{"compound": "orthorhombic AlTiTaN₄", "space_group": "I2₁2₁2₁", "method": "r2SCAN", "magnetization M [μB per atom]": 0.00}